{"compound": "Ti2AlC", "space_group": "P6_3/mmc, No. 194", "system": "bound N–vacancy pair, with the vacancy on the Al site,", "method": "r²SCAN+rVV10 on rescaled r²SCAN geometries", "remark": "not checked against measurements", "log10 of the vacancy-to-host-atom ratio at which half of the nitrogen is trapped at 100 °C": -3.3, "log10 of the vacancy-to-host-atom ratio at which half of the nitrogen is trapped at 400 °C": -2.4, "log10 of the vacancy-to-host-atom ratio at which half of the nitrogen is trapped at 800 °C": -2.0}
{"compound": "Re", "space_group": "P6_3/mmc, No. 194", "system": "one nitrogen atom captured by a single vacancy", "method": "r²SCAN+rVV10 on rescaled r²SCAN geometries", "remark": "not checked against measurements", "log10 of the vacancy-to-host-atom ratio at which half of the nitrogen is trapped at 100 °C": -14.2, "log10 of the vacancy-to-host-atom ratio at which half of the nitrogen is trapped at 400 °C": -8.2, "log10 of the vacancy-to-host-atom ratio at which half of the nitrogen is trapped at 800 °C": -5.5}
{"compound": "Au", "space_group": "Fm-3m, No. 225", "system": "one nitrogen atom captured by a single vacancy", "method": "r2SCAN", "remark": "not checked against measurements", "log10 of the vacancy-to-host-atom ratio at which half of the nitrogen is trapped at 100 °C": -2.4, "log10 of the vacancy-to-host-atom ratio at which half of the nitrogen is trapped at 400 °C": -1.7, "log10 of the vacancy-to-host-atom ratio at which half of the nitrogen is trapped at 800 °C": -1.4}
{"compound": "V2AlC", "space_group": "P6_3/mmc, No. 194", "system": "bound N–vacancy pair, with the vacancy on the V site,", "method": "PBEsol on rescaled r²SCAN geometries", "remark": "not checked against measurements", "log10 of the vacancy-to-host-atom ratio at which half of the nitrogen is trapped at 100 °C": -3.3, "log10 of the vacancy-to-host-atom ratio at which half of the nitrogen is trapped at 400 °C": -2.5, "log10 of the vacancy-to-host-atom ratio at which half of the nitrogen is trapped at 800 °C": -2.1}
{"compound": "W2C", "space_group": "P-31m, No. 162", "system": "bound N–vacancy pair, with the vacancy on the C site,, energetically preferred site on the C sublattice", "method": "RPBE on rescaled r²SCAN geometries", "remark": "not checked against measurements; the lowest interstitial has a host atom off its site, which may take a high barrier to reach; in the undisturbed crystal it would dissolve less, bind to vacancies more strongly and perhaps move faster; includes the vacancy's move to another kind of site", "log10 of the vacancy-to-host-atom ratio at which half of the nitrogen is trapped at 100 °C": -14.6, "log10 of the vacancy-to-host-atom ratio at which half of the nitrogen is trapped at 400 °C": -7.9, "log10 of the vacancy-to-host-atom ratio at which half of the nitrogen is trapped at 800 °C": -4.8}